| Crystal | Space group | Functional | Remark | Energy of mixing from Cs2Te and Rb2Te in the Pnma structure [meV/atom] |
|---|---|---|---|---|
| Cs$_5$Rb$_3$Te$_4$ | Pm | WC | doubtful: it includes the strain energy of another functional's geometry | -0.681 |